Computed values

a search for hops corrected in HSE06 (with a learned potential, which alone relaxed some or all structures) gives KYMnO$_{4}$ [Pbcm, No. 57] (ion: K, by: vacancy, directions: 1) a HSE06 migration energy for vacancy-mediated K diffusion along the most favorable pathway of 0.94 eV.